Calculated properties

Formula, Space group, Functional, Result
KAu3S2, P-3m1, r2SCAN+rVV10, magnitude of e²qQ/h at the S site 3.45 MHz; highest ν_NQR(S) 1.73 MHz
ThOTe (thorium oxytelluride), P4/nmm, r2SCAN, per-atom electron population of the occupied Te(5s) states 1.7; VBM-referenced center of mass of the occupied Te 5s partial DOS -10.13 eV; per-atom electron population of the occupied Te(5p) states 4.4; VBM-referenced center of mass of the occupied Te 5p partial DOS -1.62 eV